Calculations on the In₀.₄₃₇₅Ga₀.₅₆₂₅As₀.₄₃₇₅Sb₀.₅₆₂₅/InAs interface on InAs(110) with HSE06 with spin–orbit coupling yield a conduction band step from In₀.₄₃₇₅Ga₀.₅₆₂₅As₀.₄₃₇₅Sb₀.₅₆₂₅ to InAs of -0.416 eV, a valence band step from InAs to In₀.₄₃₇₅Ga₀.₅₆₂₅As₀.₄₃₇₅Sb₀.₅₆₂₅ of 0.407 eV, a calculated band gap E_g of In₀.₄₃₇₅Ga₀.₅₆₂₅As₀.₄₃₇₅Sb₀.₅₆₂₅ of 0.308 eV and a calculated band gap E_g of InAs of 0.300 eV.